Calculated properties

r²SCAN+rVV10 predicts that BiSn2Te4 (Fdd2) has a DOS(EF) of 0.32 per eV per atom.
r2SCAN predicts that MoO6U (P2_1/c, #14) has a mean Bader atomic volume of uranium of 14.5 Å^3, a mean Bader atomic volume of molybdenum of 11.1 Å^3 and a mean Bader atomic volume of oxygen of 17.0 Å^3.
r2SCAN predicts that Ca(AsF6)F (P-1) has a mean Bader atomic volume of calcium of 12.0 Å^3, a mean Bader atomic volume of arsenic of 5.0 Å^3 and a mean Bader atomic volume of fluorine of 13.7 Å^3.
r²SCAN+rVV10 predicts that Pt2RbTe3 (R-3m, #166) has a bulk elastic modulus of 29 GPa.
HSE06 predicts that BiCeS4Tl2 (P2/m, #10) has a calculated energy band gap of 1.49 eV.
r²SCAN+U shifted to the HSE06 gap predicts that FeMn11O48P12 (Pm, #6) has a direct-transition absorption onset at α = 1 × 10⁴ cm⁻¹ of 2.94 eV, a calculated excess of the optical onset over the energy gap of 0.01 eV, a direct-transition absorption onset at α = 10 × 10⁴ cm⁻¹ of 3.95 eV, a direct absorption coefficient at 589 nm of 0.00 per μm and an ideal solar cell efficiency for a 0.5 μm thick absorber with direct absorption only of 5.0 %.
r²SCAN+rVV10 predicts that C10H16MnO9S (P2_1, #4) has a site-averaged Mn spin moment (incl. induced contributions) of 5 μB.
r2SCAN gives AgTaZn2 (P4/mmm, #123) a mean Bader atomic volume of tantalum of 16.9 Å^3, a mean Bader atomic volume of silver of 17.3 Å^3 and a mean Bader atomic volume of zinc of 14.2 Å^3.